Ag2CdSnSe3S [P1, #1]; r2SCAN+rVV10; incompressibility 35 GPa
Zr26NbP27 [Fm-3m]; DFT (r2SCAN); V/N 18 A^3/atom